DFT results

[PET-OMAD-S (machine-learned potential)] ZnCdMgTe3 [Cm] (remark: without LO-TO splitting): highest phonon wavenumber at q = 0 (without LO–TO splitting) = 253 cm^-1
[HSE06] ordered Tl2S0.5Se0.5 [C2/m] (remark: doubtful: it includes the strain energy of another functional's geometry): formation energy = -0.4 eV per atom
[PBEsol] PtRhRuV [Pmmm]: bulk modulus B = 300 GPa
[HSE06] CdSnSeTe [P4mm]: density of electronic states g(E) within roughly 0.2 eV on either side of the Fermi level = 0.120 states/eV per atom
[LDA] Si13C [I-4m2]: formation energy = 0.1 eV per atom
[rev-vdW-DF2] Ti4PAsBi2 [P2/m]: V/N = 20 Å³/atom
[WC] ordered Mg0.5Hg0.5O [R-3m] (remark: without LO-TO splitting): highest phonon wavenumber at q = 0 (without LO–TO splitting) = 655 cm^-1
[PBEsol] Ga6InP5As2 [R3m]: VRH shear modulus G = 45.45 GPa, Young's modulus (Voigt–Reuss–Hill average) = 113.8 GPa, single-crystal elastic constant C11 = 143.6 GPa, single-crystal elastic constant C12 = 45.00 GPa, single-crystal elastic constant C13 = 37.71 GPa
[r²SCAN] CuCo2Ti3 [P4/mmm], -3% biaxial strain in the (001) plane: density of electronic states g(E) within roughly 0.2 eV on either side of the Fermi level = 0.779 states/eV per atom, DOS spin polarization near EF = 23.71 %, largest on-site spin moment = 1.344 μ_B, E_strain = 16.54 meV atom⁻¹, average in-plane normal stress (+ tensile, − compressive) = -6.030 GPa
[LDA] Sr3BaCl4I4 [I4mm]: formation energy = -2.4 eV per atom
[HSE06] Au2B [Pnnm]: V/N = 15 Å³/atom
[PET-OMAD-S+D3(BJ) (machine-learned potential)] TiSiC2 [P63mc], at 20 GPa: V/N = 10 Å³/atom